- monoclinic CaAuO2 in C2/m, no. 12: r²SCAN E_form -1.7 eV per atom
- triclinic Ti7VF24 in P-1, no. 2: r2SCAN+U E_form -3.6 eV per atom
- monoclinic Cu8Sn3MoSe4S8 in Cm, no. 8: r2SCANh E_form -0.4 eV per atom
- triclinic Ba(O2)2 in P-1, no. 2: HSE E_form -1.1 eV per atom
- trigonal Bi2SbTe3 in P-3m1, no. 164: r2SCAN+D4 E_form -0.2 eV per atom
- Ti32C24N8F in Cm, no spin: r²SCAN E_form -1.2 eV per atom
- rhombohedral Ag2GeTeO6 in R3, no. 146: HSE E_form -0.9 eV per atom
- Ca3Pd7B2 in R-3m: r²SCAN E_form -0.7 eV per atom
- tetragonal Y5NiS4 in I4/m, no. 87: r²SCAN E_form -1.9 eV per atom
- tetragonal Sc4ZrN4 in I4/m, no. 87: r2SCAN+rVV10 E_form -2.0 eV per atom
- rhombohedral Mn3CoSi4 in R3, no. 146: GGA-PBEsol E_form -0.6 eV per atom
- monoclinic HgSi29N40 in Pm, no. 6: r²SCAN E_form -1.1 eV per atom
- orthorhombic Rb2AgVSe4 in Fddd, no. 70: r2SCAN+rVV10 E_form -1.0 eV per atom
- orthorhombic Zr4C3O in Cmmm, no. 65: r²SCAN E_form -1.5 eV per atom
- trigonal BaGe(PO4)2 in P-3, no. 147: r2SCAN+rVV10 E_form -2.6 eV per atom
- GdHg3 in P63/mmc: r²SCAN E_form -0.4 eV per atom
- KBa15Sn8Te24 in P1: HSEsol E_form -1.3 eV per atom
- cubic Cu7Si in Fm-3m, no. 225: r²SCAN E_form 0.0 eV per atom
- tetragonal Ca27(SO)(O2)26 in I4mm, no. 107: r²SCAN E_form -2.1 eV per atom
- CsI7 in Cmcm: r2SCAN+rVV10 E_form -0.4 eV per atom
- alpha-BaZn2As2 in Pnma: r²SCAN E_form -0.8 eV per atom
- monoclinic K4As2Se5 in Cm, no. 8: r²SCAN E_form -0.8 eV per atom
- tetragonal OsIr7Be4Ga4 in I4mm, no. 107, no spin: r²SCAN E_form -0.4 eV per atom
- orthorhombic Sc2Pt4Al3 in Cmce, no. 64: r²SCAN E_form -1.2 eV per atom
- trigonal Al4V2O9 in P-3c1, no. 165: r2SCANh E_form -3.1 eV per atom
- rhombohedral BiAl53N54 in R3, no. 146, no spin: r²SCAN E_form -1.6 eV per atom
- Mg6TiO8 in Fm-3m: r²SCAN E_form -3.0 eV per atom
- trigonal BaSn2 in P-3m1, no. 164: r2SCAN+rVV10 E_form -0.7 eV per atom
- Ba24Hf5RuO36 in P-3: r²SCAN E_form -3.0 eV per atom
- MgZn2BeO4 in I-42m: HSE E_form -2.1 eV per atom
- orthorhombic TaS5 in Cmcm, no. 63: rev-vdW-DF2 E_form -0.5 eV per atom
- BaMg3Cd8Te12 in P1: HSEsol E_form -0.7 eV per atom